r2SCAN+rVV10 predicts that a single Mo adatom on the Cu(111) surface alloy with 25 at.% Ti in the outermost layer (remark: the program warned about an electronic state; the added element's arrangement is assumed) has a shortest distance to an Cu atom at the transition state of the lowest-barrier hop of 2.28 angstrom, a transition-state height above the clean surface's topmost atom, for the lowest-barrier hop of 1.45 angstrom, a Bader partial charge at the lowest-barrier hop's transition state of -0.25 e and an abs(ms) of the adatom from Hirshfeld partitioning, saddle point of the lowest-barrier hop of 0.21 μ_B.